## amorphous In-Zn-O with In:Zn = 5:1, O atom (bonded to 2 In and 2 Zn; 2.67 Å from the defect) at an O vacancy (charge +2; the missing O was bonded to 2 In and 2 Zn; nearest metals Zn at 2.3 Å, In at 2.4 Å, In at 2.4 Å, Zn at 2.7 Å and In at 3.8 Å)
r2SCAN meta-GGA results
remark: not checked against measurements; a learned potential made the glass; without the cell's charged background, about 0.2 eV higher per unit of positive charge; with the core hole its sign may differ
O 1s binding energy shift without final-state effects, relative to the O average in the defect-free film: 0.57 eV
O 1s BE shift (initial state only, same atom, defective minus pristine): 0.58 eV

## amorphous In-Ga-O with In:Ga = 1:5, In atom (neighbours O at 2.08, 2.10, 2.18 and 2.20 Å; H at 1.76 Å; nearest metal Ga at 2.98 Å; 1.76 Å from the defect) at interstitial H (charge -1; as H on metal; nearest metals In at 1.8 Å, Ga at 2.5 Å, Ga at 2.7 Å, Ga at 2.9 Å and Ga at 3.0 Å)
HSE06 ΔSCF on r²SCAN geometries results
remark: not checked against measurements; a learned potential made the glass; usually not the lowest form at this charge; without the cell's charged background, about 0.2 eV higher per unit of positive charge
indium 3d core-level binding energy minus its mean value in the film without defects: -0.62 eV

## the aqueous cleavage of the Si-O bond of Si(OSiH3)(CH3)2-OSiH3 (a cluster model of a low-k organosilicate) by HF with H3PO4, 3 further explicit waters, etchant at 1 mol/L, its parts already together, associative path
ωB97M-V/SMD//B3LYP-D4 results
remark: this method missed its lab check
complexation free energy at 25 °C (reactant complex minus separated reactants): 31.4 kJ mol⁻¹
free energy of TS1 (Si–F formation with H transfer) relative to the isolated reactants at 25 °C: 83.8 kJ mol⁻¹
ΔGIM relative to the sum of the isolated reactants (adduct intermediate, T = 25 °C): 82.4 kJ mol⁻¹
relative Gibbs energy of the post-reaction complex (25 °C, separated reactants as zero): 12.8 kJ mol⁻¹

## amorphous Ga-Zn-O with Ga:Zn = 5:1, Ga atom (bonded to 4 O at 1.78 to 1.90 Å), quenched structure 5, no defects
HSE06 on r²SCAN geometries results
remark: such values missed their lab check; a learned potential made the glass
nuclear quadrupole coupling constant C_Q of ⁷¹Ga: -16.4 MHz

## gaseous MgPh2, name: diphenylmagnesium
ωB97M-V without VV10//ωB97X-D3(BJ) results
permanent dipole moment: 0.00 D

## initially bare rutile SnO2(110), after replacing 3.1 O per nm² by S, 1.29 nm^2 surface supercell
HSE06//r²SCAN+rVV10 results
remark: sensitive to the slab's thickness
ΔE_vac vs. the unmodified surface (referenced to the potential deep in the slab): -0.29 eV

## bare β-Si3N4(10-10), Zn atom (in C2H5Zn; bonded to C, and to 2 N of the surface) of reacted ZnEt2 (split into C2H5Zn (on N) and C2H5 (on Si)), coverage 0.76 per nm²
r²SCAN+rVV10 results
remark: other products may be lower
r(Zn-C): 1.94 Å
shortest Zn(adsorbate)–N(surface) bond length: 1.97 Å
d_max(Zn–N) to the surface: 2.07 Å
height h above the top non-H atom of the adsorbate-free slab: 1.4 Å

## (001) face of bare monoclinic ZrO2, ordered monolayer of the amine C6H7N (R-NH2 → RNH2*, R = phenyl), 3.73 molecules/nm², 1 per cell
rev-vdW-DF2 results
remark: this kind of calculation missed its lab check
monolayer thickness (top atom of the uncoated surface to top atom of the molecules, excluding H): 4.6 Å

## second intermediate along the pathway by which HF breaks the Si–O bond of Si(OH)3-OSi(OH)3 (a cluster representing SiO2) in water, 1 further explicit water, etchant at 1 mol/L, associative path; at this point: adduct
B3LYP-D4/C-PCM results
Si–O(leaving group) distance: 1.648 Å
Si–F distance to the incoming group: 1.693 Å
entering group–reaction centre–leaving group bond angle: 95 °

## amorphous In-Ga-Zn oxide (In:Ga:Zn = 5:1:6), In atom (with a share of the trapped electrons; neighbours O at 2.17, 2.17, 2.18 and 2.48 Å; nearest metal Zn at 2.59 Å; 2.36 Å from the defect) at an O vacancy holding one H (charge -1; as H on metal; the missing O was bonded to 2 In and 2 Zn; nearest metals Zn at 2.0 Å, In at 2.0 Å, Zn at 2.2 Å, In at 2.4 Å and Zn at 3.1 Å)
HSE06 ΔSCF on r²SCAN geometries results
remark: not checked against measurements; a learned potential made the glass; it may ionize in a larger cell; metals trap two of the electrons, and in HSE06 such forms are almost never as stable as charge +1; without the cell's charged background, about 0.2 eV higher per unit of positive charge
indium 3d core-level binding energy minus its mean value in the film without defects: -0.65 eV

## α-quartz SiO2(10-10) with 7.6 vicinal silanols per nm², ordered monolayer of the silanetriol C10H7F17O3Si (O-H* + R-Si(OH)3 → O-Si(OH)2R* + H2O, R = 1H,1H,2H,2H-perfluorodecyl), 2.55 molecules/nm², 2 per cell
BEEF-vdW on rev-vdW-DF2 geometries results
remark: this kind of calculation missed its lab check; such changes were mostly too negative; the silanes aren't cross-linked
Φ_coated − Φ_uncoated (step in E_vac at zero band bending): 0.23 eV

## hydroxylated wurtzite ZnO(0001), with 5.6 bridging OH per nm², band of the bend of OH bonded to Zn (one mode per cell) at the reacting site after the step O-H* + HfCl4 → O-HfCl3* + HCl, 1.1 nm² cell
r²SCAN+rVV10 results
remark: the slab has an unscreened polarization field; the product may have lower forms
relative contribution of the named vibration to the band: 76 %

## reaction Co(iPr-dad)2* → Co(iPr-dad)* + iPr-dad* on Co/Si-terminated CoSi(100) precovered with 15.4 Si per nm², 1.56 nm² cell, iPr-dad: 1,4-diisopropyl-1,4-diazabutadiene
optB88-vdW//rev-vdW-DF2 results
remark: the same calculation in rev-vdW-DF2 missed its lab check on clean surfaces' barriers; the surface itself rearranges; an adsorbed state may be short-lived; the barrier may be far too high, as the path may not begin at the reactant's lowest pose; the layer is metastable; only an estimate, as no saddle converged
ETS − EIS, with the adsorbed reactant as initial state: 0.69 eV

## gas-phase reaction of CuCl with HBr giving the oxidative-addition product CuHBrCl
transition-state theory with Eckart tunneling on PW6B95-D3(BJ)//ωB97X-D3(BJ) results
remark: the same calculation in ωB97M-V missed its lab check on rates; needs a change of spin, so may be far slower; may be far slower at low pressure; a path in another spin may be far faster
log₁₀ k∞ at 100 °C (triplet PES, k∞ in cm³ molec⁻¹ s⁻¹): -42.0
log₁₀ k∞ at 200 °C (triplet PES, k∞ in cm³ molec⁻¹ s⁻¹): -35.5
log₁₀ k∞ at 300 °C (triplet PES, k∞ in cm³ molec⁻¹ s⁻¹): -31.1
log₁₀ k∞ at 400 °C (triplet PES, k∞ in cm³ molec⁻¹ s⁻¹): -28.1

## polar orthorhombic (Pca21) ZrO2 with Y on 3.12% of the cation sites and Cl on 1.56% of the anion sites, stress-free, one quasi-random Zr31YO63Cl cell
DFT-LDA results
remark: not checked against measurements
bulk modulus (Voigt–Reuss–Hill average): 215 GPa
shear modulus G (VRH): 106 GPa

## insertion channel of the gas-phase GeH2 + RhCl3 reaction leading to Rh(GeH2Cl)Cl2
CCSD(T)//ωB97X-D3(BJ) results
remark: the same calculation in ωB97M-V missed its lab check on transition metals' reaction enthalpies; a ground state's spin is unsure; a large T1 diagnostic
enthalpy change from reactants to products at 298 K: -328.0 kJ mol⁻¹